Simulation summary

r2SCAN meta-GGA run on PdCo2P2O8 (space group P21/c) finished: maximum site-projected spin moment = 2.750 Bohr magnetons
DFT (PBE) run on MoTa2VO8 (space group #8), -1% isotropic strain within the (001) plane finished: maximum site-projected spin moment = 1.530 Bohr magnetons, energy difference ΔE with respect to the unstrained lattice = 1.872 meV/atom, average of the two in-plane principal stresses (tension taken as positive) = -2.509 GPa